Computed values

A Ga atom (bonded to 4 O; 3.17 Å from the defect) at an O vacancy holding two H (charge 0; as two H on metals; the missing O was bonded to 1 In, 1 Ga and 2 Zn; nearest metals Ga at 1.9 Å, Zn at 2.2 Å, In at 2.4 Å, Zn at 2.5 Å and Ga at 3.5 Å) in a-InGaZnO<sub>4</sub> (cooling rate 3 K/ps) was studied in r2SCAN (remark: not checked against measurements; a learned potential made the glass; with the core hole its sign may differ), where its Ga 1s XPS binding energy shift (initial-state approximation) referenced to the mean of all Ga sites in the defect-free film equals -0.31 eV and its initial-state contribution to the Ga 1s binding energy shift, referenced to the same atom with no defect present equals -0.03 eV.